DFT results

Within r2SCAN meta-GGA, calcite-type iron borate (+1.6% uniaxial strain along [0001]) (remark: not the ground state) is found to have a mean transverse strain of -0.347 %.